Computed values

The removal of one surface atom as SiH2(g) on initially clean Si(111)-(2×2) adatom–rest-atom surface after adsorption of 1.3 H atoms per nm² (in-plane supercell area: 1.53 nm2) was studied in RPBE//r2SCAN+rVV10 (remark: not checked against measurements; an upper bound), where its lowest removal energy found among the sites, with any ligands supplied by the surface equals 4.71 eV.